At the DD-PBE0 on HSE06 geometries level, F on C's site next to a vacancy of Si in 4H-SiC [P63mc] (4H polytype, charge 0, spin 1/2, on the hexagonal site of C and the quasi-cubic site of Si, about C1 symmetry, nucleus: C with 4 Si at 1.87 to 1.90 Å, 2.93 Å from the atom with the most spin) shows an isotropic ¹³C hyperfine coupling a of 14.0 MHz, an axial ¹³C hyperfine coupling b (A∥ = a + 2b) of 3.01 MHz and a net spin on the atom (in its Voronoi cell) of 0.028 electrons.